Computed values

When Al substituting for Ge (site 6 of 7) in Ge7C (space group Cm) (3.57% Al) is calculated with vdW-DF, the electronic DOS in a window of about ±0.4 eV centered on the Fermi energy is 0.143 states/eV per atom.